{"compound": "Pnnm InS(100) on P-4m2 Ga2AsP(100) [zincblende (110)]", "method": "r2SCAN+rVV10", "work of separation [J/m²]": 0.65, "shortest distance across [Å]": 2.30, "interface dipole [eV]": 0.25}
{"compound": "R-3m Sb2Te3(0001) on Fm-3m CaF2(111)", "method": "r2SCAN+rVV10", "work of separation [J/m²]": 0.21, "shortest distance across [Å]": 3.26, "interface dipole [eV]": 0.09}